First-principles data

Ir8La4Si3Ge5 (C2) | DFT (PBEsol) | enthalpy of formation -0.91 eV per atom
Pt3Ni4Al7 (P4/mmm) | DFT (r2SCAN) | enthalpy of formation -0.81 eV per atom
Co5Rh2 (R-3m) | DFT (PBEsol) | enthalpy of formation 0.09 eV per atom
Ta3NbCo8Ga4 (Pm-3m) | MACE-MPA-0 (machine-learned potential) | enthalpy of formation -0.34 eV per atom
Ga4Ca3Sr3P8 (C2) | DFT (r2SCAN) | enthalpy of formation -1.04 eV per atom
Al4Ag2Ni (I4mm) | DFT (PBEsol) | enthalpy of formation -0.20 eV per atom
Al5Cu2Ag2Ni (Cm) | PET-OMat-S (machine-learned potential) | enthalpy of formation -0.21 eV per atom
Al3Ni3Ru2Si2 (Amm2) | DFT (r2SCAN) | enthalpy of formation -0.66 eV per atom
ZrBrClI2 (C2) | PET-OMat-S+D3(BJ) (machine-learned potential) | enthalpy of formation -1.57 eV per atom
Hf4N5 (I4/m) | MACE-MPA-0 (machine-learned potential) | enthalpy of formation -1.79 eV per atom
IrBaGe (P4/nmm) | r2SCAN-L (remark: doubtful: it includes the strain energy of another functional's geometry) | enthalpy of formation -0.64 eV per atom
SnHf4Se9Te (Cm) | MACE-MPA-0 (machine-learned potential) (remark: doubtful: it includes the strain energy of another functional's geometry) | enthalpy of formation -1.08 eV per atom
BiFe2SbO8 (Immm) | DFT-LDA (remark: not the ground state; doubtful: it includes the strain energy of another functional's geometry) | enthalpy of formation -1.37 eV per atom
Al2NiLu (Cmcm) | MACE-MPA-0 (machine-learned potential) | enthalpy of formation -0.66 eV per atom
WMoBa2O6 (Fm-3m) | DFT (r2SCAN) | enthalpy of formation -2.69 eV per atom
Sc2PAs (R-3m) | r2SCAN+D3(BJ)+SOC (remark: doubtful: it includes the strain energy of another functional's geometry) | enthalpy of formation -1.69 eV per atom